formula & symmetry & method & cell volume per atom [Å³/atom] \\
\hline
BeAg2SiTe3Se & P1 & DFT-HSE06 & 27 \\